When YOI (R3̄m) (under biaxial strain of -1.2% in the (0001) plane) is calculated with rev-vdW-DF2, the average electron effective mass is 1.26 m_e.
We ran r2SCAN meta-GGA on CdSc₄Sb₄Se (R3m) (remark: doubtful) and found that its average electron effective mass is 0.42 m_e.
When GeSi₁₃ (Cm) is calculated with DFT-LDA (remark: doubtful), the average electron effective mass is 0.25 m_e.
When BAl₂P₂As (P3m1) is calculated with GGA-PBEsol (remark: doubtful), the average electron effective mass is 0.31 m_e.
We ran GLLB-SC on HfSeH₂ (R3m) and found that its average electron effective mass is 0.34 m_e.
When YLuCd2P2O2 (P2/m) is calculated with GGA-PBEsol, the average electron effective mass is 0.29 m_e.
We ran r2SCAN meta-GGA on B3P2As (P3m1) and found that its average electron effective mass is 0.30 m_e.
We ran r2SCAN meta-GGA on ZnGa₂AsPO₇ (R3) and found that its average electron effective mass is 0.69 m_e.
We ran GGA-PBEsol on SrCaLa₂CoTe₂O₁₂ (R3) (remark: doubtful: the gap is so narrow that the bands may be inverted) and found that its average electron effective mass is 3.94 m_e.
We ran EV93 on ordered In₀.₁₂₅Ga₀.₃₇₅Al₀.₅N (P3m1) (+1.5% uniaxial deformation along [0001]) and found that its average electron effective mass is 0.32 m_e.
When CaMg5As4 (P-3m1) (+2% biaxial strain in the (0001) plane) is calculated with HSE06 hybrid DFT, the average electron effective mass is 0.35 m_e.
We ran r2SCAN meta-GGA on ZnS (P6₃mc) and found that its average electron effective mass is 0.19 m_e. Measurements on ZnS (phase not stated) find an electron mass of 0.28 m_e (at Γ).
We ran BEEF-vdW on HP1-SiS2 (P21/c) (-2.4% uniaxial strain along [001]) and found that its average electron effective mass is 0.91 m_e.
When C₂₆H₁₀F₂N₄S₂ (P1̄) (at 2 GPa) is calculated with r2SCAN+D3(BJ) (remark: doubtful: the cell isn't fully relaxed), the average electron effective mass is 0.96 m_e.
When ordered Zr₀.₅Ti₀.₅O₂ (Pmmm) is calculated with GGA-PBEsol (remark: doubtful), the average electron effective mass is 1.00 m_e.
We ran GGA-PBEsol on NaIn₂Br₃ (C2/c) (ordered C2 structure with 56% unlike-atom pairs) (remark: doubtful: it relaxed to a cell whose proportions differ from the given one's by over 8%) and found that its average electron effective mass is 0.37 m_e.
When C7H8Se (P21) is calculated with rVV10, the average electron effective mass is 1.52 m_e.
When BeCdHgTe₃ (P3m1) is calculated with mTASK, the average electron effective mass is 0.12 m_e.
When KScS₂ (P6₃/mmc) is calculated with r2SCAN meta-GGA, the average electron effective mass is 0.74 m_e.
We ran HSE06 hybrid DFT on ordered Ba₀.₅Ca₀.₅HfO₃ (Fm3̄m) and found that its average electron effective mass is 0.48 m_e.
We ran GGA-PBEsol on Pb₂Zn₅S₅Se₂ (R3m) and found that its average electron effective mass is 0.80 m_e.
We ran TASK on LiScHf₂O₆ (R3) (keeping the LiScPb₂O₆ lattice) and found that its average electron effective mass is 2.21 m_e.
We ran r2SCAN meta-GGA on rhombohedral WS₂ and found that its average electron effective mass is 0.57 m_e.
When NaGaSTe (Ima2) (at 4.5 GPa) is calculated with LAK, the average electron effective mass is 0.33 m_e.